With RPA@r2SCAN, we obtain for Pd4MgAl3 (Im-3m) an energy of mixing from PdAl and PdMg in the Pm-3m structure of -12.78 meV/atom.
Calculations on tetragonal Pd2MgAl (P4/mmm) with PBEsol (remark: doubtful: the cell and its end members may not have kept one structure) yield an energy of mixing from PdAl and PdMg in the Pm-3m structure of -22.74 meV/atom.